We ran r2SCAN meta-GGA on orthorhombic YAgGa2 (Pnma, orthorhombic) and found that its electrons per atom (filled shells, Ga 4p) is 2.3 and its band centre from the Fermi level (filled shells, Ga 4p) is -3.50 eV. We ran r2SCAN meta-GGA on UIrPt4 (F-43m) and found that its electrons per atom (filled shells, U 6d) is 3.0, its band centre from the Fermi level (filled shells, U 6d) is -3.39 eV, its electrons per atom (filled shells, U 5f) is 2.8, its band centre from the Fermi level (filled shells, U 5f) is -1.05 eV, its electrons per atom (filled shells, Ir 5d) is 7.9 and its band centre from the Fermi level (filled shells, Ir 5d) is -1.88 eV. We ran r2SCAN meta-GGA on Sc3PtN (Pm-3m) and found that its electrons per atom (filled shells, Sc 3d) is 1.7, its band centre from the Fermi level (filled shells, Sc 3d) is -2.36 eV, its electrons per atom (filled shells, Pt 5d) is 9.0, its band centre from the Fermi level (filled shells, Pt 5d) is -3.07 eV, its electrons per atom (filled shells, N 2p) is 4.3 and its band centre from the Fermi level (filled shells, N 2p) is -4.36 eV. When CsTcF5 (Pmc21) is calculated with r2SCAN meta-GGA, the electrons per atom (filled shells, Cs 5p) is 6.0, the band centre from the valence band top (filled shells, Cs 5p) is -6.12 eV, the electrons per atom (filled shells, Tc 4d) is 4.5, the band centre from the valence band top (filled shells, Tc 4d) is -3.22 eV, the electrons per atom (filled shells, F 2p) is 5.6 and the band centre from the valence band top (filled shells, F 2p) is -4.07 eV.